## Zn4S3Se (Amm2, No. 38)
Stillinger-Weber (force field) results
mean atomic volume: 21 A^3/atom

## SrLaPd4As4 (010) (C2/m, No. 12), 4.3 Å thick layer
PBEsol results
surface energy: 1.0 J/m^2

## Zr4N4Cl3I, freestanding sheet
r2SCAN results
remark: doubtful
E_vac − E_CBM: 4.6 eV

## In2SeS (Pmn21), (100) surface, 4.1 Å film
PBE0@PBE results
calculated band gap E_g: 2.5 eV

## PbGeSi4C4Sn2 (Cm)
PBEsol results
average DOS within approximately ±0.4 eV of the Fermi level: 0.184 states/eV per atom

## NiAl2 (010) (P21/m, No. 11), 4.2 Å thick layer
optB88-vdW results
remark: doubtful: it includes the strain energy of another functional's geometry
surface energy: 1.5 J/m^2

## ScAlN2 (Pmmm, No. 47), neutral vacant N site (VN) (next to 2 Al and 4 Sc), 64-atom supercell under +1.6% (100) biaxial strain ({110} of the parent cubic lattice), pure-element chemical potentials
SevenNet-0 (machine-learned potential) results
formation energy: 2.7 eV

## TaNbP2 (Cm)
PBEsol results
Hill shear modulus: 117.4 GPa
Young's modulus (Voigt–Reuss–Hill average): 297.0 GPa
polycrystalline Poisson's ratio ν (Hill average): 0.265

## MgB2TiO6 (R-3, No. 148), neutral vacant B site (VB), 40 atoms per supercell, pure elements as reference
SevenNet-l3i5 (machine-learned potential) results
formation energy: 9.9 eV

## HfTiN (100) (Cmmm, No. 65), 10.4 Å thick layer
RPBE results
calculated band gap E_g: 0.0 eV

## In2Ga3As5 (R3m), (11-20) surface, 8.2 Å film
LDA results
remark: doubtful: it includes the strain energy of another functional's geometry
surface energy: 0.7 J/m^2

## CaZn2As2 (P-3m1), (10-11) surface, 12.9 Å film
PW91 results
ionization energy: 4.7 eV

## Sc2AlN3 (001) (I4/mmm, No. 139), 13.1 Å thick layer
RPBE results
E_vac − E_CBM: 2.5 eV

## Hf4Ta2In5 (C2/c)
SevenNet-0 (machine-learned potential) results
incompressibility: 116 GPa

## ScYN2 (110) (P4/mmm, No. 123), 14.1 Å thick layer
PBE results
remark: doubtful: it includes the strain energy of another functional's geometry
surface energy: 0.9 J/m^2

## Li3PSeS3 (Cm, No. 8)
PBE results
remark: doubtful
m_e*: 1.18 m0